We ran DFT-HSE06 on YCu2ScTe2Se2 (space group P3m1) and found that its average volume per atom is 25.1 A^3/atom.